First-principles data

amorphous SiO2 with 4.1 OH per nm², reaction O-[C6H12BO2]* + MoCl5 → O-MoCl4* + [C6H12BO2]Cl at a full inhibitor layer of pinacolborane (bound by HBpin + H* → BC6H12O2* + H2; 2.8 per nm²), less one molecule per cell,, 1.45 nm² cell, gas at 10 Pa | transition-state theory on r2SCAN+rVV10 (remark: not checked against measurements; one patch of a glass that a learned potential made; the slab has a lower form; with estimated vibrations) | log10 of the net rate per site in s⁻¹ at 250 °C, for this reaction in the absence of competing ones -11.8 | log10 of the net rate per site in s⁻¹ at 400 °C, for this reaction in the absence of competing ones -9.4 | log10 of the net rate per site in s⁻¹ at 550 °C, for this reaction in the absence of competing ones -7.7
TS for inward diffusion of N at Cu(100), between the most stable adsorbed and absorbed (≤ 2.15 Å deep) states of N, at 1.7 atoms/nm² | rev-vdW-DF2 | maximum displacement of the host atoms 0.78 Å | host-lattice strain energy 0.77 eV